Computed values

* CsB3H3 (space group Fm-3m), neutral Cs interstitial, 28-atom cell: HSE06 calculated widest gap near the Fermi level 4.076 eV, calculated gap between filled and empty levels 0.000 eV
* monoclinic Ti3Ta2Nb2N7 (space group Cm, monoclinic), V_Ta^0 defect (site 1 of 2), 42-atom host supercell, chemical potentials taken from the elemental phases: PET-OMAD-S (machine-learned potential) formation energy 3.79 eV
* (100)-oriented monoclinic Mg3ZnAl surface (space group C2/m, monoclinic), film 10.4 angstroms in thickness: HSE06 density of states within about 0.2 eV of the Fermi level 0.270 states/eV per atom
* triclinic ordered PbS0.25Te0.75 (space group P-1, triclinic): PBEsol (remark: doubtful) electron effective mass 0.12 electron masses